DFT results

Mn23Th6 (Fm-3m, No. 225)
functional: r2SCAN
field gradient Vzz (Th): 24.2 ×10²¹ V/m²
field gradient's asymmetry (Th): 0.00
quadrupole coupling size (Th): 1818 MHz
highest NQR line (Th): 545 MHz

Co2LiP3O10 (P21/m, No. 11)
functional: r²SCAN+U
bulk over shear modulus: 2.10
longitudinal sound speed: 7.20 km/s
transverse sound speed: 3.88 km/s
mean sound speed: 4.34 km/s
Debye temperature: 583 K
minimum lattice thermal conductivity: 1.7 W/(m K)